Computed values

Task: estimate the BLYP result for cubic Ga1 Mg1 Pd2(110) surface (space group Fm-3m) (6.5 Å thick layer) (remark: doubtful: it includes the strain energy of another functional's geometry).
Answer: surface energy 0.61 J/m2

Q: What does PET-OMat-S (machine-learned potential) give for the (110) surface of SrCaPdGa (space group Amm2) (10.7 Å film)?
A: The surface energy is 0.55 J/m2.

Q: What does r2SCAN+SOC give for tetragonal Nb5 W3(110) surface (space group P4/mmm) (4.5 Å thick layer)?
A: The surface energy is 2.72 J/m2.

Q: What does DFT-r2SCAN give for trigonal La1 Lu1 O3(11-20) surface (space group P3m1) (5.6 Å thick layer)?
A: The mean distance to the nearest neighbour is 2.180 Å, the distance between the film's outermost nuclei is 4.565 Å and the shortest distance between two atoms is 2.006 Å.

Q: What does r2SCAN+D3(BJ) give for SbSeO (space group C2) (remark: without LO-TO splitting)?
A: The highest zone-center phonon is 597 cm-1.

Q: What does DFT (LDA) give for cubic As1 Cr1 Te1(001) surface (space group P213) (12.5 Å thick layer)?
A: The magnetic moment is 1.00 μB/atom.

Task: estimate the TM result for the (001) surface of ScIrAl2 (space group Cmcm) (7.0 Å film) (remark: doubtful: it includes the strain energy of another functional's geometry).
Answer: surface energy 1.95 J/m2

Q: What does DFT-r2SCAN give for a neutral Ta vacancy (site 3 of 3) in Ta6Nb2CN3 (space group P2/m) (24-atom cell, from the pure elements)?
A: The formation energy is 2.57 eV.

Task: estimate the DFT-PBEsol result for the Va_Cl^{0} defect (6-fold site) in tetragonal Cl6 Ir1 Na1 Rb2 (space group I4/m) (30 atoms/cell).
Answer: net spin moment of the cell 1.001 μB and largest spin moment on one atom 0.607 μB

Task: estimate the r2SCAN+D3(BJ) result for the Br_I defect (site 2 of 3) in orthorhombic Cl1 I2 Zr1 (space group Amm2) (substitution level 1/16).
Answer: substitution energy -0.52 eV

Q: What does DFT (LDA) give for the (100) surface of Ti2Se (space group C2/m) (6.9 Å film)?
A: The density of states within about 0.2 eV of the Fermi level is 1.411 states/eV per atom.

Task: estimate the r2SCAN+D3(BJ)-ATM result for cubic Ca2 H6 Ru1(111) surface (space group Fm-3m) (12.3 Å thick layer).
Answer: electron affinity 1.22 eV